| compound | case | theory | remark | log10(k_∞/cm³ molecule⁻¹ s⁻¹) at 100 °C | log10(k_∞/cm³ molecule⁻¹ s⁻¹) at 200 °C | log10(k_∞/cm³ molecule⁻¹ s⁻¹) at 300 °C | log10(k_∞/cm³ molecule⁻¹ s⁻¹) at 400 °C |
|---|---|---|---|---|---|---|---|
| gas-phase proton-transfer reaction RuF5 + H2O2 → Ru(OOH)F4 + HF | - | transition-state theory with Eckart tunneling on PW6B95-D3(BJ)//ωB97X-D3(BJ) (ωB97X-V for some structures) | the same calculation in ωB97M-V missed its lab check on rates; overstated, as the saddle lies below the reactants | -10.6 | -11.1 | -11.5 | -11.7 |
| gas-phase proton-transfer reaction SiH(CH3)3 + PH3 → CH3SiH(CH3)PH2 + CH4 | - | transition-state theory with Eckart tunneling on ωB97M-V//ωB97X-D3(BJ) | this method missed its lab check on rates | -52.6 | -44.4 | -38.9 | -35.0 |
| gas-phase proton-transfer reaction Ta(CH3O)3(OH)2 + H2O → Ta(CH3O)2(OH)3 + CH3OH | - | transition-state theory with Eckart tunneling on ωB97M-V//ωB97X-D3(BJ) | this method missed its lab check on rates; overstated, as the saddle lies below the reactants | -13.1 | -13.3 | -13.4 | -13.5 |
| gas-phase oxygen transfer Ir(hfac)(CO)2 + N2O → IrO(hfac)(CO)2 + N2 | hfac: hexafluoroacetylacetonate | transition-state theory with Eckart tunneling on PBE0-D3(BJ)//ωB97X-D3(BJ) | the same calculation in ωB97M-V missed its lab check on rates; a far lower saddle may exist | -40.7 | -34.9 | -31.1 | -28.4 |
| gas-phase conversion of Sc(N(CH3)2)3 to Sc(N(CH3)2)2(SiH3) by Si2H6 with elimination of SiH3N(CH3)2 | - | transition-state theory with Eckart tunneling on ωB97M-V//ωB97X-D3(BJ) | not checked against measurements; overstated, as the saddle lies below the reactants | -14.6 | -14.7 | -14.8 | -14.9 |
| gas-phase proton-transfer reaction BBr(OCH3)2 + CH3OH → B(OCH3)3 + HBr | - | transition-state theory with Eckart tunneling on r2SCAN-D4//ωB97X-D3(BJ) | the same calculation in ωB97M-V missed its lab check on rates; overstated, as the saddle lies below the reactants | -15.1 | -15.1 | -15.0 | -15.0 |
| gas-phase protolysis Ru(C2H5)Cp(CO)2 + HBr → RuCpBr(CO)2 + C2H6 | - | transition-state theory with Eckart tunneling on PBE0-D3(BJ)//ωB97X-D3(BJ) | the same calculation in ωB97M-V missed its lab check on rates | -21.5 | -19.9 | -18.8 | -18.0 |
| the gas-phase protolysis MgCp2 + CH3OH → Mg(CH3O)Cp + CpH | - | transition-state theory with Eckart tunneling on r2SCAN-D4//ωB97X-D3(BJ) | the same calculation in ωB97M-V missed its lab check on rates | -14.4 | -14.0 | -13.9 | -13.8 |